4-atom Au cluster on the Ru(0001) surface, putative global minimum, unreacted with the surface by GGA-PBEsol (remark: the same calculation in r2SCAN+rVV10 missed its lab check; a larger cell may hold a lower, longer shape) => −E_form per atom of the adsorbed cluster, relative to isolated adatoms (positive = stable) 0.14 eV, detachment energy of one atom to an isolated adatom 0.17 eV, formation energy per atom relative to the bulk metal -0.08 eV, cluster binding energy per atom with respect to atoms in vacuum (> 0 if bound) 3.81 eV, fragmentation energy into adsorbed clusters of 2 and 2 atoms 0.29 eV
amorphous InGaZnO4 (cooled at 3 K/ps), O atom (bonded to 1 In, 1 Ga and 1 Zn; 2.79 Å from the defect) at an O vacancy holding one H (charge +1; as H on metal; the missing O was bonded to 2 Ga and 1 Zn; nearest metals Ga at 1.8 Å, Ga at 2.0 Å, Zn at 2.7 Å, Zn at 2.9 Å and Zn at 3.2 Å) by HSE06 on r2SCAN geometries (remark: such values missed their lab check; a learned potential made the glass) => ¹⁷O quadrupole coupling constant (C_Q) -4.88 MHz
diamond cubic Si (space group Fd-3m), Bi on Si's site next to interstitial C, charge +1, Cs symmetry, local vibrational mode: the highest of 3 by RPBE at r2SCAN's lattice => harmonic vibrational frequency (64-site supercell, single k-point) 1010 1/cm
CF4 on the (110) surface of molybdenum by optB88-vdW//rev-vdW-DF2 (remark: the same calculation in rev-vdW-DF2 missed its lab check on binding energies) => adsorption Gibbs free energy ΔG_ads(T, p) at T = 200 °C and p = 10 Pa, harmonic approximation 0.85 eV, adsorption Gibbs free energy ΔG_ads(T, p) at T = 300 °C and p = 10 Pa, harmonic approximation 1.05 eV, adsorption Gibbs free energy ΔG_ads(T, p) at T = 400 °C and p = 10 Pa, harmonic approximation 1.25 eV
hafnon (hafnium orthosilicate), Si vacancy defect (VSi), energetically preferred configuration in each charge state by HSE (remark: the same atoms are lower as another defect; the supercell may bias an open shell's anisotropy; not checked against measurements) => P_min (q = 0), lowest principal value of the elastic dipole tensor P_ij (P > 0 for expansion) -2.0 eV, P_2 (q = 0), elastic dipole tensor eigenvalue with P_1 ≤ P_2 ≤ P_3 (positive for expansion) 7.4 eV, largest principal value of the elastic dipole tensor in charge state 0 (positive for lattice expansion) 13.8 eV
α-cristobalite SiO2(101) with 4.9 single silanols per nm², etch step (*O)3SnF + HF(g) → (*O)2SnF2···*OH (HF adding across the Sn-O back bond; Sn in place of the reacting Si atom), 1.63 nm² cell by transition-state theory on RPBE//r2SCAN+rVV10 (remark: r2SCAN+rVV10 missed its lab check on barriers) => log10 of the reaction rate per free site in s⁻¹ from the gas phase at 1 Torr and 25 °C 1.8, log10 of the reaction rate per free site in s⁻¹ from the gas phase at 1 Torr and 250 °C 2.0, log10 of the reaction rate per free site in s⁻¹ from the gas phase at 1 Torr and 600 °C 2.1
gas-phase dissociative ionization e⁻ + WF6(PMe3) → WF6⁺ + PMe3 + 2 e⁻ by B2GP-PLYP-D3(BJ)//ωB97X-D3(BJ) (remark: not checked against measurements) => thermodynamic threshold energy at 0 K 14.51 eV
body-centred cubic Mo(110) / melt-quenched Ti3SiN4 / body-centred cubic Mo(110) structure with a Ti3SiN4 thickness near 10 Å, mean across 3 small structures, listed from the bottom, parallel close-packed rows by r²SCAN (remark: this method missed its lab check; a learned potential made the glass) => rigid work of separation at the weakest rigid cut 4.15 J m-2, relaxed W_sep at the weakest rigid cut 2.63 J m-2
gas-phase bond fission of CHBr yielding CH + Br by r2SCAN-D4//ωB97X-D3(BJ) (remark: not checked against measurements; a ground state's spin is unsure) => bond dissociation energy at 0 K 3.67 eV
MgO (magnesia), Au at an interstitial site (Au_i) by r2SCAN with HSE06 band edges (remark: a lower state may be missing; a charge may not be stable; such peaks were too low in GaN) => peak photon energy emitted if hole capture by the 0 charge state is radiative 3.59 eV
clean α-Al2O3(0001) surface, intact adsorbed CO, surface concentration Γ = 0.73 nm⁻² by r2SCAN on r2SCAN+rVV10 geometries => adsorbate-induced VL shift vs. the surface before adsorption -0.36 eV
thermal ALD of WSi2 on Si-terminated tetragonal WSi2(112) from W(CO)6, then SiH3N(CH3)2, doses: 10 Pa for 2 s then 100 Pa for 10 s, with 5 s purges by a mean-field microkinetic model on r2SCAN+rVV10//rev-vdW-DF2 (worse than guessing on published processes) (remark: this model missed its lab check; growth from the precursor alone may be false; the model has no sink for the precursor's carbon, so any that stays limits growth; saturation is unsure, as dense layers rebuild the surface; no growth of WSi2, with solid SiC favoured; that may be false, as this functional puts deposition too far uphill; not yet steady; a gap in growth may be false, as a full layer can jam in the model) => net Si GPC at 400 °C 0.023 atoms/nm², net W GPC at 400 °C 0.011 atoms/nm²